DFT results

crystal, space group, case, theory, result
cubic LiMgPtAs, F-43m, -, rev-vdW-DF2, lowest Γ-point phonon frequency excluding acoustic modes (imaginary reported as negative) 51.70 cm^-1
tetragonal W5Mo4, I4/mmm, at 5 GPa, DFT-r2SCAN, computed energy gap 0.00 eV
hexagonal Sc2Cd, P63/mmc, -, DFT-PBEsol, E_form -0.22 eV atom⁻¹
tetragonal TaNb2Ga, P4/mmm, -, DFT-r2SCAN, "DOS near EF (about ±0.2 eV) 0.472 states/eV per atom; Fermi velocity averaged over the Fermi surface 3.817 10⁵ m/s; orientationally averaged unscreened plasma frequency 3.764 eV; basal-plane Drude plasma energy ħω_p 3.523 eV; c-axis unscreened plasma energy 4.204 eV; product of resistivity and electron mean free path, averaged over directions 17.55 10⁻¹⁶ Ω m²"
monoclinic Ca2Cu4SeO3, Cm, -, DFT-PBEsol, E_form -1.14 eV atom⁻¹
orthorhombic CuInSn, Ima2, -, DFT-HSE06, average volume per atom 20.3 Å³/atom
rhombohedral VSn2S6, R-3, on the lattice of ZrSn2S6, HSE06+D3(BJ), DOS near EF (about ±0.2 eV) 0.262 states/eV per atom
hexagonal Zr2N2Te, P63/mmc, -2% biaxial strain in the (0001) plane, DFT-PBEsol, computed energy gap 0.00 eV